Simulation summary

ordered Ga₀.₅Al₀.₅Sb (space group No. 115), substitutional nitrogen on the antimony site, chemically ordered alloy, elemental reservoirs (Δμi = 0 for all species) | rev-vdW-DF2 with HSE06 band edges (remark: not checked against measurements) | formation energy with the Fermi level at midgap 0.27 eV | equilibrium charge state for a mid-gap Fermi level 0.00 e
rhombohedral Bi2Te3 (space group R-3m), interstitial Ag, with the pure elements as reservoirs | rev-vdW-DF2 with HSE06 band edges (remark: a lower state may be missing; not checked against measurements) | formation energy with the Fermi level at midgap 0.35 eV | equilibrium charge state for a mid-gap Fermi level 1 e